r2SCAN meta-GGA run on Ni₂Pd₁₃(2-10) surface (space group P-1) finished: work function = 5.05 eV
r2SCAN meta-GGA run on V₄AlC₄(001) surface (space group I4/m) finished: work function = 4.15 eV
r2SCAN meta-GGA run on CaLaMnC₂(011) surface (space group Pnma) finished: work function = 2.37 eV
r2SCAN meta-GGA run on Nb₁₂MoSn₃(102) surface (space group Pmmm) finished: work function = 3.89 eV
r2SCAN meta-GGA run on ThCr2Si2 (space group I4/mmm), (112) surface finished: work function = 4.11 eV
r2SCAN meta-GGA run on Mo3B (space group Cmcm), (010) surface finished: work function = 4.68 eV
DFT (PBEsol) run on rutile-type RuO₂(101) surface finished: work function = 5.17 eV [measured: RuO2 (tetragonal, P42/mnm): work function = 5.2 eV]
r2SCAN meta-GGA run on DyPtAu(102) surface (space group Pnma) finished: work function = 4.27 eV
r2SCAN meta-GGA run on Ta₂Mo₂C₃(111) surface (space group P4/nmm) finished: work function = 3.74 eV
r2SCAN meta-GGA run on ScCoPdIn(112) surface (space group P4/nmm) finished: work function = 4.10 eV
r2SCAN meta-GGA run on MgFe2Ir4Al (space group P4mm), (110) surface finished: work function = 4.83 eV
r2SCAN meta-GGA run on TaNb₄Fe₄As₄(100) surface (space group I4/m) finished: work function = 4.22 eV
DFT (PBEsol) run on NiGa(201) surface (space group P2₁3), spin polarisation off finished: work function = 4.67 eV
r2SCAN meta-GGA run on Rh2O3 (space group Immm), (150) surface finished: work function = 5.17 eV
r2SCAN+rVV10 run on CoRhBi3 (space group Cmmm), (010) surface finished: work function = 4.01 eV
r2SCAN meta-GGA run on MnIr₃(10-12) surface (space group P6₃/mmc) finished: work function = 4.90 eV
r2SCAN meta-GGA run on A15 Nb₃Al(310) surface (space group Pm-3n) finished: work function = 4.01 eV
r2SCAN meta-GGA run on MAB phase Mn₂AlB₂(010) surface finished: work function = 3.99 eV
r2SCAN meta-GGA run on TaNi9Ga2 (space group P4/mmm), (113) surface finished: work function = 4.94 eV
r2SCAN+rVV10 run on cattierite (CoS₂), (110) surface finished: work function = 5.48 eV
r2SCAN meta-GGA run on CaIn(110) surface (space group Pm-3m) finished: work function = 3.17 eV
r2SCAN meta-GGA run on SrBeSi(10-13) surface (space group P6₃/mmc) finished: work function = 2.73 eV
r2SCAN meta-GGA run on V2Fe4BeSi (space group R-3m), (11-20) surface, no spin finished: work function = 4.78 eV
r2SCAN meta-GGA run on alpha-Ta₃P(210) surface finished: work function = 3.64 eV
r2SCAN meta-GGA run on Be₃SiB₂(110) surface (space group I-42d) finished: work function = 4.87 eV
r2SCAN meta-GGA run on LiFeAs(001) surface (space group P4/nmm) finished: work function = 2.92 eV
r2SCAN meta-GGA run on Tl₆IrO₁₂(21-31) surface (space group R-3) finished: work function = 5.78 eV
DFT (PBEsol) run on Ti₃Nb₂Fe₃Ru₂Sb₅(010) surface (space group Imm2) finished: work function = 4.43 eV
DFT (PBEsol) run on Nb₄Mn₆NiBe(01-12) surface (space group P-3m1), spin polarisation off finished: work function = 4.22 eV
r2SCAN meta-GGA run on NbV₂Mn₆(109) surface (space group I4/mmm) finished: work function = 4.49 eV
DFT (PBEsol) run on Hf₂Ni₉Sn(10-11) surface (space group P-3m1), spin polarisation off finished: work function = 4.27 eV
r2SCAN meta-GGA run on Li2Mg3VMo6N12 (space group P-31m), (0001) surface finished: work function = 2.78 eV